DFT results

formula; case; functional; remark; BDE(0 K) [eV]
IrH(PF₃)₃ → IrH(PF₃)₂ + PF₃ (gas phase); -; ωB97M-V//ωB97X-D3(BJ); not checked against measurements; 2.15
gas-phase dissociation GaMe2(OAc) → GaMe(OAc) + CH3; -; PBE0-D3(BJ)//ωB97X-D3(BJ); not checked against measurements; 3.23
gas-phase reaction In(allyl) → In + allyl; -; ωB97M-V//ωB97X-D3(BJ); "not checked against measurements; a structure keeps a stray imaginary mode"; 1.88
Pb(OH)₄ → Pb(OH)₃ + OH (gas phase); -; CCSD(T)//ωB97X-D3(BJ); not checked against measurements; 2.62
gas-phase dissociation Mo(NtBu)2(OH)2 → Mo(NtBu)(OH)2 + NtBu; -; B2GP-PLYP-D3(BJ)//ωB97X-D3(BJ); "not checked against measurements; a ground state's spin is unsure"; 5.06
gas-phase dissociation pyridine → C5H4N (SMILES [c]1ccncc1) + H; -; r2SCAN-D4//ωB97X-D3(BJ); not checked against measurements; 4.52
gas-phase dissociation ZnEt(NHtBu) → ZnEt + NHtBu; -; B2GP-PLYP-D3(BJ)//ωB97X-D3(BJ); not checked against measurements; 3.33
the gas-phase dissociation GaMe2(NMe3) → GaMe(NMe3) + CH3; -; ωB97M-V//ωB97X-D3(BJ); not checked against measurements; 1.64
gas-phase dissociation AlMe2(nPr) → AlMe2 + nPr; -; PBE0-D3(BJ)//ωB97X-D3(BJ); not checked against measurements; 3.14
splitting of a free C₂F molecule into neutral C2 and F fragments; parent molecule: fluoroethynyl radical; ωB97M-V//ωB97X-D3(BJ); "not checked against measurements; unsure, as CCSD(T) disagrees"; 5.04
gas-phase dissociation AlMe2(OPh) → AlMe2 + OPh; -; ωB97M-V//ωB97X-D3(BJ); not checked against measurements; 4.44
the gas-phase dissociation ReO2F → ReOF + O; -; r2SCAN-D4//ωB97X-D3(BJ); not checked against measurements; 7.14
gas-phase dissociation BF3(SMe2) → BF2(SMe2) + F; -; PBE0-D3(BJ)//ωB97X-D3(BJ); not checked against measurements; 6.96
splitting of a free CrO₂(NH₂)₂ molecule into neutral CrO(NH₂)₂ and O fragments; -; CCSD(T)//ωB97X-D3(BJ); "not checked against measurements; some of this molecule's thresholds have a large triples correction; a structure keeps a stray imaginary mode"; 5.24
splitting of a free GeClI molecule into neutral GeCl and I fragments; -; PBE0-D3(BJ)//ωB97X-D3(BJ); not checked against measurements; 2.83
the gas-phase dissociation AlCl(OSiH3) → Al(OSiH3) + Cl; -; ωB97M-V//ωB97X-D3(BJ); not checked against measurements; 2.80